Simulation summary

At the r2SCAN+rVV10 level, YSb2 (Cmce) shows a formation energy per atom of -0.9 eV per atom.
At the DFT (r2SCAN) level, perovskite CdSnO3 shows a formation energy per atom of -1.6 eV per atom.
At the DFT (r2SCAN) level, LiTaAs2O6 (C2) shows a formation energy per atom of -2.0 eV per atom.
At the r2SCAN+rVV10 level, Na8SiSb4 (Fd-3m) shows a formation energy per atom of -0.5 eV per atom.
At the DFT (r2SCAN) level, Cr3Fe4 (I4/mmm) shows a formation energy per atom of 0.2 eV per atom.
According to DFT (r2SCAN), Pd2Al (Pnma) has a formation energy per atom of -0.8 eV per atom.
At the DFT (r2SCAN) level, La2NSe (R3m) shows a formation energy per atom of -1.8 eV per atom.
At the DFT (r2SCAN) level, La2Cu3GaGe4 (P-4m2) shows a formation energy per atom of -0.6 eV per atom.
At the DFT (r2SCAN) level, Ag3Zn7Ga2 (P2/m) shows a formation energy per atom of 0.1 eV per atom.
According to DFT (r2SCAN), NbFeOsAl (F-43m) has a formation energy per atom of -0.4 eV per atom.
According to DFT (r2SCAN), scheelite-type RbTcO4 has a formation energy per atom of -1.8 eV per atom.
According to DFT (r2SCAN), CaYPd4Sn2 (P-6m2) has a formation energy per atom of -0.8 eV per atom.
According to DFT (r2SCAN), Pd3Zn3Si (R-3m) has a formation energy per atom of -0.4 eV per atom.
According to DFT (r2SCAN), ScMgRhIr (F-43m) has a formation energy per atom of -0.8 eV per atom.
According to DFT (r2SCAN), La8CoRuPt2 (P2/m) has a formation energy per atom of -0.5 eV per atom.
According to r2SCAN+U, MnAlF5 (Cmcm) has a formation energy per atom of -3.5 eV per atom.
At the DFT (r2SCAN) level, Mn2TaAl (P4/mmm) shows a formation energy per atom of -0.2 eV per atom.
At the r2SCAN+U level, RbUCl6 (R-3m) shows a formation energy per atom of -2.0 eV per atom.
According to r2SCAN+rVV10, C10H10BCl3CuF4N2S2 (P-1) has a formation energy per atom of -0.6 eV per atom.
According to r2SCAN+rVV10, VTe4At (P-1) has a formation energy per atom of -0.2 eV per atom.
According to DFT (r2SCAN), La2NiRhSi4 (Amm2) has a formation energy per atom of -0.9 eV per atom.
At the DFT (r2SCAN) level, RbUO3F (P21/m) shows a formation energy per atom of -3.2 eV per atom.
At the DFT (r2SCAN) level, Y2Ni2Pt5Zn (P4/mbm) shows a formation energy per atom of -0.8 eV per atom.
At the DFT (r2SCAN) level, BaCa2Ag9 (R-3m) shows a formation energy per atom of -0.2 eV per atom.